r2SCAN+D4 run on POBr3 (Pmn21), on the lattice of POCl3 finished: electron band mass = 1.50 m0
rVV10 run on C12H16CdN2S8 (C2/m) finished: electron band mass = 1.53 m0
vdW-DF3-opt1 run on IrLiO₆Si₂ (R3) finished: electron band mass = 0.69 m0
GGA-PBEsol run on Al₂Ge₂O₇ (C2/c) finished: electron band mass = 0.38 m0